DFT results

r²SCAN ΔSCF on r²SCAN+rVV10 geometries run on bare NiAl(110), surface Al atom (bonded to 6 Ni and 4 Al, and to O of the adsorbate; 0.1 Å above the adsorbate-free surface's top heavy atom; one of 2 alike) beside reacted CO2 (split into O (on Al and Ni) and CO (on Ni)), coverage 1.08 per nm² (remark: its lab check passed, but had no case like this; its calibration, in a metal, may not carry over; other products may be lower) finished: Al 2p3/2 BE (vs. EF, one-point calibration to experiment) = 72.84 eV
PBEsol ΔSCF on r²SCAN+rVV10 geometries run on amorphous Al2O3 with 7.2 F per nm², surface Al atom (bonded to F and 4 O, and to O of the adsorbate; 1.8 Å below the adsorbate-free surface's top heavy atom) beside intact adsorbed MeOH, coverage 0.90 per nm² (remark: its lab check passed, but had no case like this; one small patch, and a learned potential made the glass; the surface is metastable, as it has a lower form; its calibration, in a metal, may not carry over) finished: aluminum 2p3/2 ionisation energy referred to the adsorbate-free surface's vacuum level after calibration against a single measured line = 81.60 eV
r²SCAN ΔSCF on r²SCAN+rVV10 geometries run on hydroxylated α-cristobalite SiO2(101) (single silanols, 4.9 OH/nm²), Al atom (in C2H6Al; bonded to 2 C, and to O of the surface) of the adsorbed product of the step O-SiMe3* + Al2Me6 → O-Al2Me5* + SiMe4 (earlier: SiMe3(NMe2) binds at O-H and loses NMe2 as HNMe2), coverage 0.61 per nm² (remark: its lab check passed, but had no case like this; its calibration, in a metal, may not carry over; the product may have lower forms) finished: aluminum 2p3/2 ionisation energy referred to the adsorbate-free surface's vacuum level after calibration against a single measured line = 78.89 eV
HSE06 ΔSCF on r²SCAN+rVV10 geometries run on AlN(10-10), with one NH2 on each top Al and one H on each top N, surface Al atom (bonded to 4 N; 2.7 Å below the surface's top heavy atom; one of 6 alike) (remark: its lab check passed, but had no case like this; its calibration, in a metal, may not carry over) finished: Al 2p3/2 binding energy (referenced to the vacuum level, calibrated to one measured line) = 77.51 eV
r²SCAN ΔSCF on r²SCAN+rVV10 geometries run on clean RuAl(110), Al atom (in C2H6Al; bonded to 2 C, and to 2 Ru of the surface) of reacted AlMe2Cl (split into C2H6Al (on Ru) and Cl (on Al and Ru)), coverage 1.00 per nm² (remark: its lab check passed, but had no case like this; its calibration, in a metal, may not carry over; other products may be lower) finished: Al 2p3/2 BE (vs. EF, one-point calibration to experiment) = 72.59 eV
RPBE ΔSCF on r²SCAN+rVV10 geometries run on bare Al(111) surface, surface Al atom (bonded to 6 Al, and to Cl of the adsorbate; 0.4 Å above the adsorbate-free surface's top heavy atom) beside intact adsorbed MoO2Cl2, coverage 0.91 per nm² (remark: its lab check passed, but had no case like this; partly dissociated, with a bond stretched by over 18%; at best metastable, as a reacted form is lower) finished: Al 2p3/2 BE (vs. EF, one-point calibration to experiment) = 73.14 eV, EB(Al 2p3/2) − EB(substrate Al 2p3/2) = 0.49 eV